DFT results

| compound | symmetry | system | method | remark | result |
|---|---|---|---|---|---|
| an interstitial O2 molecule in amorphous In-Ga-Zn oxide (In:Ga:Zn = 3:1:2) | - | - | r2SCAN meta-GGA | a learned potential made the glass; not checked against measurements, and a related check on crystals missed | σ(U) over sites next to voids 0.34 eV |
| tetragonal O₃SrTi | - | Au_Ti, charge 0, spin 1/2, about C1 symmetry, nucleus: O with 1 Ti at 1.87 Å, 1 Au at 2.14 Å and 3 Sr at 2.54 to 2.89 Å, 2.14 Å from the atom with the most spin | r2SCAN on HSE06 geometries | this charge is never the stable one; some of the distortion may be the host's own | ¹⁷O C_Q -5.28 MHz; spin-up minus spin-down electron count in the atom's Voronoi cell 0.197 electrons |
| Ti(HCl)CpNCl2 adsorbed on N/Ti-terminated TiN(100) | - | - | RPBE//rev-vdW-DF2 | the same calculation in rev-vdW-DF2 missed its lab check; some starts fell apart, so it may be short-lived | E_form (ref. Ti(s), CH₄(g), HCl(g), NH₃(g), H₂(g)) 3.33 eV |
| amorphous oxide of In and Ga in the atomic ratio 2:1 | - | O atom (bonded to 2 In and 1 Ga; 3.19 Å from the defect) at interstitial H (charge -1; as H on metal; nearest metals In at 1.9 Å, In at 1.9 Å, Ga at 2.6 Å, In at 3.2 Å and Ga at 3.3 Å) | r2SCAN meta-GGA | such values missed their lab check; a learned potential made the glass; usually not the lowest form at this charge; includes a lasting rearrangement of the glass | oxygen-17 quadrupolar coupling C_Q 3.60 MHz; quadrupolar asymmetry parameter η_Q 0.64 |
| clean (0001) face of Al₂O₃ in the alpha phase | - | surface O atom (bonded to 2 Al, and to C of the adsorbate; 0.2 Å above the adsorbate-free surface's top heavy atom) beside intact adsorbed COS, coverage = 0.73/nm2 | r2SCAN+rVV10 | - | shortest O–Al bond length 1.90 Å; longest O-Al bond distance 1.99 Å; r(O_surf–C_ads) 1.37 Å |
| substitutional Pt on the Ni site in amorphous Ni₅₅W₄₅ | - | site average | PBEsol on r2SCAN geometries | not checked against measurements; a learned potential made the glass; only 1 site gave a value; sites were chosen for an easy hop of the host's atom | binding energy with an adjacent nickel vacancy, positive when binding is favorable -0.06 eV; vacancy-mediated migration barrier into an adjacent Ni vacancy 2.09 eV |
| CoSi | P213 | free-standing 0.76 nm thick (111) film, 12 atomic layers, unlike faces with the top one Co-terminated and cut 0.71 Å above the next Si layer, with 3 O atoms/nm² adsorbed in an ordered layer on the top face, 300 K, current along [10-1] | PBEsol on rescaled r2SCAN geometries | not checked against measurements; functionals differ widely on its moments; another spin state competes | ballistic-limit G/W (chemical potential shift Δμ = -0.2 eV) 2.70 G₀/nm; ballistic-limit G/W (chemical potential shift Δμ = -0.1 eV) 3.13 G₀/nm; ballistic-limit G/W (chemical potential shift Δμ = +0.1 eV) 2.34 G₀/nm; ballistic-limit G/W (chemical potential shift Δμ = +0.2 eV) 2.42 G₀/nm |
| CH₃OH(ads) → CH₃O(ads) + H(ads) on acetylacetonate-covered Rh(111) (1.9 ligands/nm²) | - | 1.57 nm² cell, acac: acetylacetonate | rev-vdW-DF2 | not checked against measurements | ΔE of reaction with adsorbates at infinite separation 0.18 eV |
| M-phase (P21/c) ZrO₂ (1̄11) film with 6 layers of metal ions and vacuum on both sides | - | Ca-doped in the first subsurface cation layer, 1 Ca on Zr sites and 1 oxygen vacancy per 44 Å², unpassivated | r2SCAN+rVV10 | not checked against measurements; includes a move of the O vacancy to the surface | dopant-induced mean bond-vector change of cation layer 1 (layers counted from the face near the dopants) 0.82 Å; dopant-induced mean bond-vector change of cation layer 2 (layers counted from the face near the dopants) 0.38 Å; dopant-induced mean bond-vector change of cation layer 3 (layers counted from the face near the dopants) 0.16 Å; dopant-induced mean bond-vector change of cation layer 4 (layers counted from the face near the dopants) 0.09 Å; dopant-induced mean bond-vector change of cation layer 5 (layers counted from the face near the dopants) 0.05 Å; dopant-induced mean bond-vector change of cation layer 6 (layers counted from the face near the dopants) 0.04 Å |
| fluorinated monoclinic HfO₂(1̄11) surface with 18.3 F atoms per nm² | - | one impact of a neutral 25 eV He atom, 0° incidence (along the normal), aimed 0.1 Å from the top Hf atom, passing an F 1.8 Å above the top at 0.54 Å and an Hf at the top at 0.10 Å, slab temperature 0 K, at the time the force on the projectile peaks | r2SCAN molecular dynamics | one trajectory, not a mean | F_net on the projectile 46.5 eV/Å; distance between the projectile and the nearest F atom 0.92 Å; projectile depth coordinate measured from the host's highest atom (positive into the solid) -2.35 Å; projectile's kinetic energy 8.96 eV |
| magnesium cadmium telluride (Mg₃CdTe₄) | P4̄3m, No. 215 | Cu_Mg, ordered alloy | r2SCAN+rVV10 | the spin is unsure | number of unpaired electrons in the +1 charge state 2; number of unpaired electrons in the 0 charge state 1; number of unpaired electrons in the -1 charge state 0.0; μ_Cu in the PAW sphere at defect charge state q = +1 0.36 μ_B; μ_Cu in the PAW sphere at defect charge state q = 0 0.29 μ_B |
| single Mo atom adsorbed on the Ir(111) surface at 1/4 ML C coverage | - | - | r2SCAN+rVV10 | the added element's arrangement is assumed | nearest-neighbor C distance at the lowest-energy site 1.95 Å; vertical adatom height in the most favourable adsorption site, referenced to the clean surface's outermost atom 1.09 Å; Bader charge in the most favourable adsorption site 1.16 e; adatom local spin magnetic moment, magnitude, by Hirshfeld analysis at the energetically most favorable site 1.19 μ_B |
| Si-H cleavage by NH₂O⁻(aq) in SiH₂(SiH₃)-H (cluster model for Si) | - | 3 additional explicit water molecules, 1 M etchant, associative mechanism | PBE0-D3(BJ)/SMD//B3LYP-D4 | this method missed its lab check; the change with temperature is unreliable | log10 k (Eyring, per bond, k in s⁻¹, 80 °C, 1 M etchant) 1.8 |
| reaction Ru(Me-amd)2(CO)2* → Ru(CH3NC(CH3)NCH2)(Me-amd)(CO)2* + H* on Al-terminated RuAl(100) precovered with 22.3 Ru per nm² | - | 1.61 nm² cell, Me-amd: N,N'-dimethylacetamidinate | RPBE//rev-vdW-DF2 | an adsorbed state may be short-lived; the search may have missed a lower arrangement of the layer | intrinsic activation energy of the surface step, from the adsorbed reactant 0.28 eV |
| free-standing (111) slab of polar orthorhombic (Pca21) Hf₀.₅Zr₀.₅O₂ with 2 cation layers | - | polar axis: c, ordering: alternate Hf and Zr planes, cell area: 45 Å², adsorbed per face: 4 H₂O/cell, positive-to-negative face transfer: 1 H⁺/cell | HSE06 on r2SCAN+rVV10 geometries | not checked against measurements; some molecules are loosely bound and turn easily; sensitive to the arrangement of H | vacuum level on the side the polarization points toward minus that on the opposite side 0.80 eV |
| Ge(100)-(2×1)-Cl with Cl–Ge–Ge–Cl dimers, after uptake of 12.5 O per nm² | - | removal of one surface atom as GeO(g), A = 1.28 nm² per surface cell | r2SCAN+rVV10 | not checked against measurements; a rebuilt layer, which a real surface needn't reach; an upper bound | removal energy at the easiest site found, with any ligands taken from the surface 3.66 eV |
| α-cristobalite SiO₂(101) with a single-silanol surface concentration of 4.9 × 10¹⁴ cm⁻² | - | reaction O-Zr(C5H5)(NMe2)2* + H2 → O-ZrH(C5H5)(NMe2)* + HNMe2 (co-reactant's ligand exchange; following O-H* + ZrCp(NMe2)3 → O-Zr(C5H5)(NMe2)2* + HNMe2; the grafted Zr is bonded to one O of the surface), lateral cell size 1.63 nm² | rev-vdW-DF2//r2SCAN+rVV10 | r2SCAN+rVV10 missed its lab check on barriers; includes a rearrangement after desorption | overall barrier height including desorption, max(E_j − E_i) over all states i and later states j 1.03 eV |
| titanium-doped 4H-SiC (P6_3mc) containing 1.3×10²¹ cm⁻³ of substitutional Ti_C (2.78% of that sublattice) | - | dopants: neutral and periodic, site: quasi-cubic, neighbors: 4 Si, lattice: undoped r2SCAN, site symmetry: m, SOC: off | HSE06 on r2SCAN geometries | not checked against measurements; other states lie between the host-like edges | calculated energy gap between the highest occupied and lowest unoccupied bands of the doped cell on the k-point mesh 1.235 eV |
| β-Si₃N₄(0001) substrate with 6.0 OH sites/nm² and 6.0 NH sites/nm² | - | ordered monolayer of the aminosilane C15H36N2Si (O-H* + R-SiMe2(NMe2) → O-SiMe2R* + HNMe2, R = 11-aminoundecyl), packing density 2 molecules/nm², 1 per supercell | optB88-vdW on rev-vdW-DF2 geometries | not checked against measurements; the uncoated surface has a lower, rebuilt form | ΔE_rxn per molecule (vs uncoated surface + gas, negative if favourable) -2.14 eV |
| wurtzite-type GaN with lutetium substituted on 33.3% of the cation sites | - | biaxially strained (-3%) (0001) film, single Ga₃₂Lu₁₆N₄₈ SQS, coherent polarization reversal through the layered hexagonal phase | HSE06 on r2SCAN+rVV10 geometries | - | calculated E_g (at the transition state) 2.5 eV |
| Ga_As defect near the Al₂O₃/In₀.₅Ga₀.₅As(001) interface with cation termination | - | Al₂O₃ on the lower cation-terminated (001) side of In₀.₅Ga₀.₅As, interface 2, site 7.9 Å into the In₀.₅Ga₀.₅As with a coordination shell of 2 Ga and 2 In | r2SCAN meta-GGA | one site in one model; the same calculation in HSE06 missed its lab check | ε(0/-1) − E_VBM, In₀.₅Ga₀.₅As 0.19 eV |
| magnesium zinc selenide (MgZn₇Se₈) | F4̄3m, No. 216 | Bi_Se, ordered alloy, 16e site, 4 Zn neighbours at a mean 2.47 Å | DD-RSH-CAM | this method missed its lab check on levels | zero-phonon line for hole capture in charge state -1 1.67 eV; Franck–Condon relaxation energy on hole trapping by the -1 charge state 0.39 eV; mean energy of the phonons coupled to hole capture by a centre of charge -1 23 meV; lower bound on the electron–phonon coupling strength (Huang–Rhys S) for hole capture at defect charge -1 16.8; classical nonradiative hole-trapping barrier (defect charge -1 before capture) 1.06 eV; PL peak position for radiative hole capture by the -1 charge state 1.28 eV |
| amorphous In-Ga oxide (In:Ga = 1:5) | - | Ga atom (bonded to 6 O; to 5 O without the defect; 3.58 Å from the defect) at interstitial H (charge -1; as a hydroxyl; nearest metals Ga at 2.3 Å, Ga at 2.5 Å, Ga at 2.6 Å, Ga at 2.7 Å and Ga at 2.7 Å) | HSE06 on r2SCAN geometries | such values missed their lab check; a learned potential made the glass; metals trap two of the electrons, and in HSE06 such forms are almost never as stable as charge +1; includes a lasting rearrangement of the glass | C_Q(⁷¹Ga) -10.4 MHz |
| SiH3SiH2SiH2 adsorbed on Ni/Si-terminated NiSi(111) precovered with 0.6 iPr-dad per nm² | - | 1.54 nm² cell, iPr-dad: 1,4-diisopropyl-1,4-diazabutadiene | rev-vdW-DF2 | - | shortest Si(adsorbate)–Si(surface) bond length 2.32 Å; smallest bond length between Si of the adsorbate and Ni of the surface 2.51 Å; smallest bond length between H of the adsorbate and Ni of the surface 1.71 Å; largest Si-H bond length inside the adsorbate 1.60 Å; Si–Si bond length in the adsorbate 2.35 Å |
| amorphous oxide of Ga and Zn in the atomic ratio 2:1 | - | Ga atom (bonded to 6 O at 1.93 to 2.17 Å), pristine structure from quench run 6 | LAK on r2SCAN geometries | such values missed their lab check; a learned potential made the glass | C_Q(⁷¹Ga) 21.1 MHz |
| diamond cubic Si | - | B_Si–Se_Si center, charge 0, spin 1/2, about Cs symmetry, nucleus: Si with 4 Si at 2.36 to 2.37 Å, 8.09 Å from the atom with the most spin | DD-PBE0 on HSE06 geometries | probably depends on the cell's size | spin-up minus spin-down electron count in the atom's Voronoi cell 0.005 electrons |
| interstitial Pd in amorphous Ta₄₀W₃₅Si₂₅ | - | initial guess: largest voids, structure relaxed, mean across sites | RPBE on r2SCAN geometries | the same calculation in r2SCAN missed its lab check; a learned potential made the glass; other atoms move most in some hops; the glass settled further at some sites; single hops understate the barrier to diffusion | activation energy of the lowest-barrier elementary jump 1.26 eV; solution energy at the transition state of the lowest-barrier hop (bulk Pd reference) 1.44 eV |
| rock-salt SrO with 1 Be for Sr in 16 formula units | - | stress-free, space group R3m, pseudocubic axes a ≤ b ≤ c | DFT-LDA | the same calculation in PBEsol on the r2SCAN+rVV10 structure missed its lab check | clamped-ion permittivity ε_∞,a 3.81; clamped-ion permittivity along the b axis 3.81; high-frequency dielectric constant along c 3.81 |
| cleavage of the Ge–O bond by H₂O₂ (O–O bond retained) in water for the Ge(OH)-OGeOH cluster model of GeO | - | 3 additional explicit water molecules, 1 M etchant, associative mechanism | r2SCAN-D4/SMD//B3LYP-D4 | this method missed its lab check | relative Gibbs energy of the pre-reactive complex (25 °C, separated reactants as zero) 22.5 kJ/mol; Gibbs free energy of the first intermediate (adduct) relative to the separated reactants at 25 °C -17.4 kJ/mol; G_rel of the 2nd TS (3 H transfers, T = 25 °C, zero at isolated reactants) 0.5 kJ/mol; Gibbs free energy of the second intermediate (adduct) relative to the separated reactants at 25 °C -1.3 kJ/mol; ΔG of the product complex vs. separated reactants (25 °C) -11.7 kJ/mol |
| reaction MoCp(CO)2(NO)* → Mo(cyclo[CCHCHCHCH])(CO)2(NO)* + H* on Mo(110) precovered with 11.4 O per nm² | - | lateral cell area: 1.75 nm² | harmonic transition-state theory on optB88-vdW//rev-vdW-DF2 | the same calculation in rev-vdW-DF2 missed its lab check on clean surfaces' barriers; the layer rearranges into a higher form than its reference, and a lower one may exist; the layer has a lower arrangement that the search missed; may be too fast, as any rise to the separated fragments isn't counted | base-10 logarithm of the forward reaction rate constant in s⁻¹ at 200 °C -0.4; base-10 logarithm of the forward reaction rate constant in s⁻¹ at 300 °C 2.0; base-10 logarithm of the forward reaction rate constant in s⁻¹ at 400 °C 3.7 |
| hydrogenated amorphous silicon (a-Si:H) containing 10% hydrogen (H₁₂Si₁₀₈ supercell) | - | one Xe atom | transition-state theory on r2SCAN+rVV10 | not checked against measurements; a learned potential made the glass; uncertain by an order of magnitude or more; a real film may be far more permeable; in some cells what the saddle joins is unconfirmed, or the barrier is only a lower bound for its path, or another electronic state may be lower, or a lower path may be missing, or one of the path's saddles is unconfirmed, so the barrier may be too low | log10 P (P in mol m⁻¹ s⁻¹ Pa⁻¹, dilute gas, 25 °C, median of 5 cells) -119.9; log10 P (P in mol m⁻¹ s⁻¹ Pa⁻¹, dilute gas, 200 °C, median of 5 cells) -81.0; log10 P (P in mol m⁻¹ s⁻¹ Pa⁻¹, dilute gas, 400 °C, median of 5 cells) -61.3 |
| OH⁻ attack on Si(SiH₃)₃–Br (molecular model of silicon after a halogen etch) in water with rupture of the Si–Br bond | - | 1 further explicit water, etchant at 1 mol/L, direct path with no adduct | B3LYP-D4/C-PCM | this method missed its lab check; rough, as its top isn't a saddle; with so few waters the barrier may be far off | Gibbs free energy increase at 25 °C between the two points that define the ωB97M-V barrier 34.0 kJ/mol |